{"compound": "Na2MgB4N4H20", "space_group": "I41/a, No. 88", "method": "DFT-r2SCAN", "mean electron effective mass [electron masses]": 1.30}
{"compound": "KUVCl6", "space_group": "P-31c", "method": "r²SCAN+U+rVV10", "mean electron effective mass [electron masses]": 9.90}
{"compound": "Sr2YAlCr2O7", "space_group": "Ima2, No. 46", "method": "r²SCAN+U", "mean electron effective mass [electron masses]": 0.88}
{"compound": "BaGa2B2O7", "space_group": "Cmcm, No. 63", "method": "DFT-r2SCAN", "mean electron effective mass [electron masses]": 0.45}
{"compound": "Ba2Eu2ZnPtO8", "space_group": "Pnma, No. 62", "method": "DFT-r2SCAN", "mean electron effective mass [electron masses]": 27.00}
{"compound": "Cs2V2O6·H2O", "space_group": "Pbcm, No. 57", "method": "DFT-r2SCAN", "mean electron effective mass [electron masses]": 7.60}
{"compound": "Al5As2PSe3", "space_group": "Pmm2, No. 25", "method": "DFT-r2SCAN", "mean electron effective mass [electron masses]": 0.44}
{"compound": "CsBaNbO4", "space_group": "P21/m, No. 11", "method": "r²SCAN+rVV10", "mean electron effective mass [electron masses]": 0.58}
{"compound": "C28H8F10S4", "space_group": "P-1, No. 2", "method": "r²SCAN+rVV10", "mean electron effective mass [electron masses]": 1.20}
{"compound": "SrCoPuO6", "space_group": "P-31c, No. 163", "method": "r²SCAN+U", "mean electron effective mass [electron masses]": 8.60}
{"compound": "Li2Pb2O3", "space_group": "P21/c, No. 14", "method": "r²SCAN+rVV10", "mean electron effective mass [electron masses]": 0.73}
{"compound": "NaZnHSe", "space_group": "R-3m", "method": "DFT-r2SCAN", "mean electron effective mass [electron masses]": 0.22}
{"compound": "Fe2NbBr8", "space_group": "C2/m, No. 12", "method": "r²SCAN+U+rVV10", "mean electron effective mass [electron masses]": 4.10}
{"compound": "BaMnO2Cl", "space_group": "Cmcm, No. 63", "method": "r²SCAN+U", "mean electron effective mass [electron masses]": 2.60}
{"compound": "La2CoGeO6", "space_group": "R-3, No. 148", "method": "r²SCAN+U", "mean electron effective mass [electron masses]": 18.00}
{"compound": "Rb3Pr2YSe6", "space_group": "C2/m", "method": "r²SCAN+rVV10", "mean electron effective mass [electron masses]": 0.54}